Interstitial Na in diamond cubic Si (tetrahedral Td center with net charge +1) was studied in DFT (r2SCAN) (remark: may depend on the cell's size and k-points), where its interatomic distance d_Na–Si from the defect Na, averaged over 4 adjacent Si atoms equals 2.506 Å and its net integrated spin magnetization equals 0 Bohr magnetons. The reaction N-Zr(NEtMe)3* + N2H4 → N-Zr(NEtMe)2(NHNH2)* + HNEtMe (co-reactant's ligand exchange; following N-H* + Zr(NEtMe)4 → N-Zr(NEtMe)3* + HNEtMe; the grafted Zr is bonded to one NH and one NH2 of the surface) on β-Si3N4(0001) with respective NH2 and NH surface densities of 6.0 and 6.0 nm⁻² (A_cell = 1.50 nm²) was studied in HSE06-D3(BJ)//r2SCAN+rVV10 with a ωB97M-V cluster correction (remark: not checked against measurements; includes a rearrangement of the surface), where its ΔE_ads of the pre-reaction complex (negative when bound) equals -0.78 eV. Within harmonic transition-state theory on optB88-vdW//rev-vdW-DF2, AlH2Cl* → AlHCl* + H* on η2-CuAl(001) (Al/Cu-terminated, axis convention b < c < a) (remark: the same calculation in rev-vdW-DF2 missed its lab check on barriers) is found to have a lg(k_fwd/s⁻¹) at 200 °C of 5.4, a lg(k_fwd/s⁻¹) at 300 °C of 6.8, a lg(k_fwd/s⁻¹) at 400 °C of 7.7, a log10 of the backward rate constant in site⁻¹ s⁻¹ at 300 °C and unit coverages of 7.2 and a log10 of the reactive uptake coefficient per gas-surface collision at T = 300 °C of 0.0. Within rev-vdW-DF2, an ordered monolayer of the thiol C6H6S (R-SH → RS* + ½ H2, R = phenyl) on clean (110) facet of RuAl (surface density 3.99 molecules per nm², 2 in each cell) (remark: this kind of calculation missed its lab check; r2SCAN+rVV10's magnetism here may be an artefact; such tilts were far too large; a ring has leant over, and binds through its carbons) is found to have a mean chain tilt from the substrate normal of 50.5 °.